First-principles data

When an extra Cu atom in organosilicate glass (SiCOH) with one methyl group to each Si (charge +1, Fermi level at mid-gap, mean over cells' lowest sites) is calculated with PBEsol on r²SCAN geometries (remark: not checked against measurements; the glass is a bond-switching model), the solution energy (against bulk Cu) is 2.46 eV and the solution energy (against a free Cu atom) is -1.62 eV.

When the Ruᵢ defect in molybdenum phosphide (MoP) [No. 187] is calculated with RPBE on r²SCAN geometries (remark: not checked against measurements), the solution energy (against bulk Ru) is 5.27 eV.

When Pd_i in amorphous Ti₃₇Al₂₇C₃₆ (relaxed from the largest voids, mean over sites) is calculated with PBEsol on r²SCAN geometries (remark: not checked against measurements; a learned potential made the glass), the solution energy (against bulk Pd) is -1.16 eV.

We ran DFT-r2SCAN on an extra Ir atom in amorphous HfSiO4 (charge -1, Fermi level at mid-gap, mean over cells' lowest sites) (remark: not checked against measurements; a learned potential made the glass) and found that its solution energy (against bulk Ir) is 3.89 eV and its solution energy (against a free Ir atom) is -3.21 eV.

We ran PBE0-D3(BJ) on r²SCAN+rVV10 geometries on one NH3 molecule in a-C:H with 36 at.% H (modeled as C₉₆H₅₄) (at one cell's lowest site, centred 2.6 Å from the nearest atom of the undisturbed glass, closest contact H to H 2.43 Å) (remark: not checked against measurements; the glass is a bond-switching model; for the intact gas, which may also react with the glass) and found that its solution energy (from the free gas, negative if bound) is -0.51 eV.

We ran DD-PBE0 on r²SCAN geometries on Tl_i in amorphous SiO₂ (charge +1, Fermi level at mid-gap, mean over cells' lowest sites) (remark: not checked against measurements; a learned potential made the glass) and found that its solution energy (against a free Tl atom) is -2.53 eV.

We ran RPBE on r²SCAN geometries on an extra Ir atom in amorphous Ti47N33O20 (relaxed from the largest voids, mean over sites) (remark: not checked against measurements; a learned potential made the glass) and found that its solution energy (against bulk Ir) is 1.57 eV.

We ran optB86b-vdW on r²SCAN geometries on the Cu_V defect in vanadium nitride (VN) [No. 187] (rich limits set by the pure elements or spontaneous vacancies, ignoring other compounds) (remark: not checked against measurements) and found that its solution energy (V-rich, Cu from bulk Cu) is 4.70 eV and its solution energy (N-rich, Cu from bulk Cu) is 1.97 eV.

When an extra Ir atom in fluorosilicate glass (SiOF) with 7% F (charge 0, mean over cells' lowest sites) is calculated with PBEsol on r²SCAN geometries (remark: not checked against measurements; the glass is a bond-switching model), the solution energy (against bulk Ir) is 5.43 eV and the solution energy (against a free Ir atom) is -2.95 eV.

When an interstitial Rh atom in organosilicate glass (SiCOH) with a single methyl group per Si (charge +2, Fermi level at mid-gap, mean over cells' lowest sites) is calculated with r²SCAN+rVV10 on r²SCAN geometries (remark: not checked against measurements; the glass is a bond-switching model), the solution energy (against bulk Rh) is 6.71 eV and the solution energy (against a free Rh atom) is 0.92 eV.

We ran optB86b-vdW on r²SCAN geometries on the Co_Ta defect in tantalum carbide (TaC) [No. 225] (rich limits set by the pure elements or spontaneous vacancies, ignoring other compounds) (remark: not checked against measurements) and found that its solution energy (Ta-rich, Co from bulk Co) is 2.68 eV and its solution energy (C-rich, Co from bulk Co) is 2.08 eV.

We ran PBEsol on r²SCAN geometries on the Sn_Al defect in intermetallic CuAl₂ [No. 140] (rich limits set by the pure elements or spontaneous vacancies, ignoring other compounds) (remark: not checked against measurements) and found that its solution energy (Cu-rich, Sn from bulk Sn) is 0.28 eV and its solution energy (Al-rich, Sn from bulk Sn) is 0.54 eV.

We ran r²SCAN+rVV10 on r²SCAN geometries on Ru_i in amorphous GeSe₂ (charge -1, Fermi level at mid-gap, mean over cells' lowest sites) (remark: not checked against measurements; a learned potential made the glass; the guest binds to a flaw of the glass in some cells; an electronic state is unsure) and found that its solution energy (against bulk Ru) is 0.04 eV and its solution energy (against a free Ru atom) is -6.63 eV.

We ran DD-PBE0 on r²SCAN geometries on one additional Ga atom in an amorphous SiOₓ network with x = 1.5 (charge 0, mean over cells' lowest sites) (remark: not checked against measurements; the glass is a bond-switching model; the glass settled further in some cells) and found that its solution energy (against a free Ga atom) is -0.39 eV.

When an extra Ga atom in amorphous SiO2 (charge +2, Fermi level at mid-gap, mean over cells' lowest sites) is calculated with DD-PBE0 on r²SCAN geometries (remark: not checked against measurements; a learned potential made the glass), the solution energy (against a free Ga atom) is 0.21 eV.

We ran r²SCAN+rVV10 on r²SCAN geometries on an added Mo atom in a-SiCN:H (H content 39 at.%) (charge +3, Fermi level at mid-gap, mean over cells' lowest sites) (remark: not checked against measurements; the glass is a bond-switching model; the glass settled further in some cells) and found that its solution energy (against bulk Mo) is 7.58 eV and its solution energy (against a free Mo atom) is 1.60 eV.